Simulation summary

ZrSeTe (space group P3m1), sheet, 2 layers / DFT-PBEsol / density of states within about 0.2 eV of the Fermi energy: 0.259 states/eV per atom
Ta$_2$Mo$_3$ (space group #69), (010) facet, thickness t = 9.2 Å / LDA (VWN) (remark: doubtful) / density of states within about 0.2 eV of the Fermi energy: 0.768 states/eV per atom
1T-Nb$_2$CS$_2$ / PBE+rVV10L / density of states within about 0.2 eV of the Fermi energy: 0.256 states/eV per atom
Ni$_2$GeSi, (010)-oriented slab, ~12 Å thick, indexed on the ordered crystal's axes, outermost Ge replaced by Sn / DFT (r2SCAN) / density of states within about 0.2 eV of the Fermi energy: 0.411 states/eV per atom
CuInAl, (110)-oriented slab, ≈9-Å-thick layer / DFT-PBEsol (remark: doubtful) / density of states within about 0.2 eV of the Fermi energy: 0.502 states/eV per atom
La$_3$Sc (space group #44) / DFT-PBEsol / density of states within about 0.2 eV of the Fermi energy: 1.718 states/eV per atom / average v$_F$: 2.158 10⁵ m/s
WMo (space group Cmmm) / DFT-PBEsol / density of states within about 0.2 eV of the Fermi energy: 0.545 states/eV per atom
TiC, (001)-oriented slab, ca. 9 Å thick, outermost titanium exchanged for molybdenum / PW91 / density of states within about 0.2 eV of the Fermi energy: 0.554 states/eV per atom
Ti$_2$CN (space group #123), (110) facet, thickness t = 4.2 Å / DFT-PBEsol / density of states within about 0.2 eV of the Fermi energy: 0.358 states/eV per atom
TaSnSe$_4$ (space group #10), 2D slab, 2 ML / vdW-DF-C09 / density of states within about 0.2 eV of the Fermi energy: 0.412 states/eV per atom
ScSbSeTe$_2$ (space group #160), 2D slab, 3 ML / optB88-vdW (remark: doubtful) / density of states within about 0.2 eV of the Fermi energy: 0.216 states/eV per atom
MnCu$_2$ (space group #164), (0001) facet, thickness t = 6.2 Å / DFT-PBE (remark: doubtful) / density of states within about 0.2 eV of the Fermi energy: 1.578 states/eV per atom
MnFe$_2$Ni$_9$ (space group #164), (0001) facet, thickness t = 6.1 Å / DFT-PBEsol / density of states within about 0.2 eV of the Fermi energy: 1.021 states/eV per atom / maximum site-projected spin moment: 2.956 Bohr magnetons
Ni$_2$Cu (space group #164), (11-20) facet, thickness t = 5.0 Å / DFT-PBE (remark: doubtful) / density of states within about 0.2 eV of the Fermi energy: 1.696 states/eV per atom
CoCu (space group #10), (001) facet, thickness t = 12.1 Å / DFT-PBE / density of states within about 0.2 eV of the Fermi energy: 0.891 states/eV per atom / spin polarisation near the Fermi level: -63.89 % / maximum site-projected spin moment: 1.662 Bohr magnetons
PdAu$_2$, (001)-oriented slab, ca. 12 Å thick, outermost gold exchanged for silver / LDA+SOC / density of states within about 0.2 eV of the Fermi energy: 0.422 states/eV per atom